DFT results

Compound  Symmetry  System  Theory  Remark  Formation energy [eV]
SnSr2Sb2  P4/mbm  neutral Sb on the Sn site, 30-atom cell, from the pure elements  LDA  doubtful: it includes the strain energy of another functional's geometry  0.04
TlNaFr2Cl6  Fm-3m  neutral Tl on the Na site, 40-atom cell, from the pure elements  r²SCAN  -  2.02
PtRhLa2P2  P3m1  neutral vacancy on the Rh sublattice, 54-atom cell, from the pure elements  mBEEF  doubtful: it includes the strain energy of another functional's geometry  0.91
ZrLaBa2O6  C2/m  neutral Zr on the Ba site, 30-atom cell, from the pure elements  r2SCAN+SOC  doubtful: it includes the strain energy of another functional's geometry  -5.34
Hf2TiNi4Ge4  Immm  neutral Ni-on-Ge antisite (9-fold site), 33-atom cell, from the pure elements  SevenNet-l3i5 (machine-learned potential)  -  0.95
Ca3LaPt8  P1  neutral Pt vacancy (site 4 of 4), 36-atom cell, from the pure elements  vdW-DF-cx  doubtful: it includes the strain energy of another functional's geometry  2.63
BaZrP2  R-3m  neutral Ba vacancy, 28-atom cell, from the pure elements  r2SCAN+SOC  -  4.09
WTa5  Cmmm  neutral vacancy on the W sublattice, 24-atom cell, Ta-rich  TM  doubtful: it includes the strain energy of another functional's geometry  3.56